Computed values

transition-state theory with Eckart tunneling on r2SCAN-D4//ωB97X-D3(BJ) predicts that the gas-phase protolysis Cu(dmap)2 + HN(CH3)2 → Cu(N(CH3)2)(dmap) + Hdmap (Hdmap: 1-dimethylamino-2-propanol, dmap: 1-dimethylamino-2-propoxide) (remark: the same calculation in ωB97M-V missed its lab check on rates) has a log10 rate constant (cm3 molecule-1 s-1, 100 °C, high-P limit) of -20.7, a log10 rate constant (cm3 molecule-1 s-1, 200 °C, high-P limit) of -19.5, a log10 rate constant (cm3 molecule-1 s-1, 300 °C, high-P limit) of -18.8 and a log10 rate constant (cm3 molecule-1 s-1, 400 °C, high-P limit) of -18.2.